Simulation summary

Within PBE, the (110) surface plane of L10 FeNi (P4/mmm, #123) (film thickness 8.7 Å) is found to have a magnetic moment of 1.7 μB/atom.

2H-vanadium disulfide (P6₃/mmc, #194) was studied in LDA, where its magnetic moment equals 0.2 μB/atom.

The (11-20) surface of CoPd (R-3m) (4.0 Å film) was studied in PBE, where its magnetic moment equals 1.2 μB/atom.

The (100) surface plane of monoclinic Ni₅Pd (C2/m, #12) (film thickness 3.8 Å) was studied in r2SCAN, where its magnetic moment equals 0.8 μB/atom.

In experiments on CrTe (hexagonal pyrrhotite structure, P63/mmc), the saturation moment per atom is 1.2 μB (0 K). cubic chromium monotelluride (Fm3̄m, #225) was studied in BLYP, where its magnetic moment equals 2.0 μB/atom.

rhombohedral IrSr₃LiO₆ (R3̄c, #167) was studied in SCAN, where its magnetic moment equals 0.0 μB/atom.

The (010) surface plane of orthorhombic FeCrTe₂ (Imm2, #44) (film thickness 5.7 Å) was studied in LDA, where its magnetic moment equals 1.7 μB/atom.

The (010) surface plane of orthorhombic MnNaH₄ (Cmmm, #65) (film thickness 6.8 Å) was studied in PBEsol, where its magnetic moment equals 0.5 μB/atom.

Within PBEsol, V2MnGaO6 (R3) is found to have a magnetic moment of 0.8 μB/atom.

orthorhombic Fe₃Mn₂ (Fmmm, #69) was studied in RPBE, where its magnetic moment equals 1.6 μB/atom.

The (0001) surface plane of hexagonal close-packed nickel (film thickness 22.1 Å) was studied in LDA, where its magnetic moment equals 0.6 μB/atom.

Within PBEsol, the (110) surface plane of half-Heusler NiDySb (film thickness 4.4 Å) is found to have a magnetic moment of 1.6 μB/atom.

The (110) surface plane of tetragonal Ag₂AuTi (P4/mmm, #123) (film thickness 9.5 Å) was studied in PBE, where its magnetic moment equals 0.3 μB/atom.

monoclinic Au₃Ni₂Fe₃ (P2/m, #10) was studied in LDA, where its magnetic moment equals 1.1 μB/atom.

A sheet of Cr3PtSe8 was studied in r2SCAN, where its magnetic moment equals 0.6 μB/atom.

thortveitite-type manganese pyrophosphate (C2/m, #12) was studied in PBEsol+U (remark: not the ground state), where its magnetic moment equals 0.9 μB/atom.